First-principles data

In2CS (I-42d, #122) was studied in PET-OMat-S+D3(BJ) (machine-learned potential) (remark: without LO-TO splitting), where its highest optical phonon frequency at Γ equals 609 cm-1.
Within MS2, Ti2NSb (P63/mmc, #194) is found to have a mean atomic volume of 14.3 Å³ per atom.
Within PBEsol, Mg2Rh (I4/mcm, #140) is found to have a DOS near E_F (about ±0.2 eV) of 0.363 states/eV per atom, an isotropic shear modulus μ (Hill approximation) of 34.22 GPa, an aggregate Young's modulus Y (VRH) of 87.72 GPa, a C11 of 97.37 GPa, a C12 of 59.79 GPa and a C13 of 38.89 GPa.
ZnBi2ZrO6 (R3, #146) was studied in PBEsol, where its heat of formation equals -1.91 eV atom⁻¹.